DFT results

amorphous Zr2Al2O7, P on Al's site, mean over sites; HSE (remark: this method missed its lab check; a learned potential made the glass); E$_t$ − E$_V$, vertical transition 0 → +1: 0.53 eV; vertical CTL (0 → +1) depth from the CBM: 4.74 eV; E$_t$ − E$_V$, vertical transition -1 → 0: 2.67 eV; vertical CTL (-1 → 0) depth from the CBM: 2.56 eV
melt-quenched amorphous Si–H (82 at.% Si and 18 at.% H, mass density 2.341 g cm⁻³); r2SCAN+rVV10 (remark: a learned potential made the glass); harmonic heat capacity at 100 K: 0.307 J/g·K; harmonic heat capacity at 150 K: 0.473 J/g·K; harmonic heat capacity at 200 K: 0.606 J/g·K; harmonic heat capacity at 250 K: 0.704 J/g·K; harmonic heat capacity at 300 K: 0.774 J/g·K; harmonic heat capacity at 400 K: 0.863 J/g·K
melt-quenched amorphous Zr$_{0.55}$Y$_{0.45}$O$_{1.775}$; r2SCAN+rVV10 (remark: a learned potential made the glass; this method failed its lab check; its conductivities tend to be low); Allen-Feldman thermal conductivity at 300 K: 0.975 W/mK; thermal diffusivity coefficient at 300 K: 0.401 mm²/s
melt-quenched amorphous Sb$_{0.05}$Te$_{0.08}$Se$_{0.87}$; r2SCAN+rVV10 (remark: a learned potential made the glass; this method failed its lab check; its conductivities tend to be low); Allen-Feldman thermal conductivity at 300 K: 0.133 W/mK; thermal diffusivity coefficient at 300 K: 0.105 mm²/s
melt-quenched amorphous Ge$_{0.19}$Sb$_{0.28}$Te$_{0.32}$Se$_{0.21}$; r2SCAN+rVV10 (remark: a learned potential made the glass; this method failed its lab check; its conductivities tend to be low); AF thermal conductivity at 600 K: 0.159 W/mK
melt-quenched amorphous O$_{0.5714}$In$_{0.1429}$Ga$_{0.1429}$Zn$_{0.1429}$, Ni$_\text{i}$ center; HSE (remark: this method failed its lab check; a learned potential made the glass; only 3 of 6 sites gave a value; often metastable); SD of the (+1/0) level above E$_V$ over sites: 0.38 eV
melt-quenched amorphous SiAlO$_x$N$_y$ (Si:Al = 57:43, O:N = 60:40); r²SCAN (remark: a learned potential made the glass); static relative permittivity: 7.242
melt-quenched amorphous Si$_{0.41}$B$_{0.34}$Na$_{0.25}$O$_{1.455}$; r2SCAN+rVV10 (remark: a learned potential made the glass); harmonic heat capacity at 100 K: 0.337 J/g·K; harmonic heat capacity at 150 K: 0.494 J/g·K; harmonic heat capacity at 200 K: 0.625 J/g·K; harmonic heat capacity at 250 K: 0.735 J/g·K; harmonic heat capacity at 300 K: 0.829 J/g·K; harmonic heat capacity at 400 K: 0.975 J/g·K
amorphous Al56Hf44 oxynitride with 13% N; r2SCAN+rVV10 (remark: a learned potential made the glass); electronic dielectric constant: 3.89; static relative permittivity: 15.7
melt-quenched amorphous O$_{0.6}$Y$_{0.4}$, B$_\text{i}$ center, site-averaged; HSE (remark: this method missed its lab check; a learned potential made the glass; only 2 of 6 sites gave a value); E$_t$ − E$_V$, vertical transition +2 → +1: 5.06 eV; vertical CTL (+2 → +1) depth from the CBM: 0.14 eV
melt-quenched amorphous SiLaO$_x$N$_y$ (Si:La = 81:19, O:N = 84:16); HSE (remark: a learned potential made the glass); calculated gap with tail states: 4.694 eV
melt-quenched amorphous Si$_{0.64}$Al$_{0.2}$Zr$_{0.16}$O$_{1.9}$; r2SCAN with HSE06's shift (remark: a learned potential made the glass); calculated Tauc band gap: 5.722 eV; refractive index at 633 nm: 1.574
melt-quenched amorphous Sn$_{0.64}$Zn$_{0.25}$Ge$_{0.11}$O$_{1.75}$; r2SCAN+rVV10 (remark: a learned potential made the glass); density ρ: 6.230 g/cm^3; elastic modulus (E): 117.620 GPa; avg. CN of cations: 5.398; mean nearest-neighbour bond distance: 2.031 angstrom; per-atom formation energy: -1.712 eV/atom
melt-quenched amorphous Ge$_{0.34}$Sb$_{0.19}$Te$_{0.47}$; r2SCAN+rVV10 (remark: a learned potential made the glass); harmonic heat capacity at 500 K: 0.229 J/g·K; harmonic heat capacity at 600 K: 0.230 J/g·K
amorphous Mg70Zn27Au3; r²SCAN (remark: a learned potential made the glass); Kubo-Greenwood resistivity at 300 K: 46.3 μΩ·cm
melt-quenched amorphous Ga$_{0.28}$Ge$_{0.29}$Te$_{0.26}$Se$_{0.17}$; r2SCAN+rVV10 (remark: a learned potential made the glass); electronic dielectric constant: 12.9; static relative permittivity: 20.1